| Crystal | Space group | experiment | Functional | Result |
|---|---|---|---|---|
| CaHfTiIr2 | I-4m2, tetragonal | - | DFT (r2SCAN) | V_zz at the Ca nucleus 1.56 ×10²¹ V/m²; EFG asymmetry parameter η at the Ca site 0.00; Ca quadrupolar coupling constant C_Q (absolute value) 1.53 MHz; highest zero-field quadrupole resonance frequency of the Ca nuclei 0.329 MHz; V_zz at the Hf nucleus 17.1 ×10²¹ V/m²; EFG asymmetry parameter η at the Hf site 0.00 |
| orthorhombic perovskite YCoO3 | - | - | GW (G0W0 from r2SCAN) | calculated smallest direct band-gap energy E_g,dir 1.59 eV; quasiparticle residue at the top of the valence band 0.64; QP weight at the CBM 0.66; calculated fundamental gap including spin–orbit effects 1.59 eV; calculated E_g^dir (with SOC) 1.59 eV |
| RbTl2MnI6 | P1, triclinic | - | r2SCAN+U+rVV10 | normalized first moment of the occupied Mn 3d projected density of states about E_F -4.21 eV; occupation n_5p per I atom 5.4; normalized first moment of the occupied I 5p projected density of states about E_F -1.92 eV |
| Nb6SnTe | Pm-3, cubic | - | DFT (r2SCAN) | NN Nb–Nb separation 2.63 Å; shortest Nb–Te distance 2.95 Å; shortest Nb–Sn distance 2.96 Å |
| Cs2Hg2PtBr8 | C2/m | - | r2SCAN+rVV10 | shortest Pt–Br distance 2.45 Å; shortest Hg–Br distance 2.48 Å; shortest Cs–Br distance 3.58 Å |
| MgSiO3 post-perovskite | Cmcm | MgSiO3 (enstatite, Pbca): band gap 8.8 eV (300 K, normal-incidence specular reflectance) | DFT (r2SCAN) | r²SCAN bandgap excluding SOC 6.02 eV |
| CaHfSb | P4/nmm, tetragonal | - | r2SCAN+rVV10 | Hf quadrupolar coupling constant C_Q (absolute value) 933 MHz; highest zero-field quadrupole resonance frequency of the Hf nuclei 200 MHz; V_zz at the Sb nucleus 2.16 ×10²¹ V/m²; EFG asymmetry parameter η at the Sb site 0.00; Sb quadrupolar coupling constant C_Q (absolute value) 28.4 MHz; highest zero-field quadrupole resonance frequency of the Sb nuclei 8.51 MHz |
| PdPt9Zn2 | P4/mmm, tetragonal | - | DFT (r2SCAN) | K_0 241 GPa |
| Ca8Mg2Zn | C2/m, monoclinic | - | DFT (r2SCAN) | interband ε_2 at 3 eV 3.4; interband ε_2 at 5 eV 2.6 |
| Mg5Tl2 | Ibam, orthorhombic | - | DFT (r2SCAN) | R(450 nm) 78 %; R(550 nm) 79 %; R(633 nm) 78 %; R(650 nm) 78 % |
| K3NpCl6 | P2_1/c, monoclinic | - | r2SCAN+U | shortest Np–Cl distance 2.75 Å; shortest K–Cl distance 3.05 Å |
| CsCdInBr6 | P312, trigonal | - | r2SCAN+rVV10 shifted to the HSE06 gap | long-wavelength refractive index 1.79; optical permittivity ε_opt 3.21; refractive index at a wavelength of 589 nm 1.84; Δn(λ → ∞) 0.011; optical birefringence at 589 nm 0.015; Abbe value 25 |
| Sr3Rh4Si4 | Immm, orthorhombic | - | DFT (r2SCAN) | product of resistivity and electron mean free path along the least favourable axis 50.9 ×10⁻¹⁶ Ω m² |
| RbKRe2O8 | C2/m, monoclinic | - | DFT (r2SCAN) | K quadrupolar coupling constant C_Q (absolute value) 4.44 MHz; highest zero-field quadrupole resonance frequency of the K nuclei 2.22 MHz; V_zz at the Re nucleus -5.60 ×10²¹ V/m²; EFG asymmetry parameter η at the Re site 0.27; Re quadrupolar coupling constant C_Q (absolute value) 262 MHz; highest zero-field quadrupole resonance frequency of the Re nuclei 77.6 MHz |
| Ru2ZnSn | Fm-3m, cubic | - | DFT (r2SCAN) | volume 15 Å3/atom |
| PdCuZn6 | C2/m, monoclinic | - | DFT (r2SCAN) | R(450 nm) 59 %; R(550 nm) 65 %; R(633 nm) 72 %; R(650 nm) 73 % |